Calculated properties

tetragonal Rb₂CaCdAs₂ [P-4m2] / PBEsol / orientationally averaged effective hole mass (harmonic average) 0.709 m0 / Voigt–Reuss–Hill shear modulus 14.89 GPa / VRH Young's modulus 37.39 GPa / second-order elastic constant C11 55.23 GPa / second-order elastic constant C12 12.61 GPa
Al5As4Sb [I-4] / SCAN (remark: doubtful: it includes the strain energy of another functional's geometry) / heat of formation -0.51 eV atom⁻¹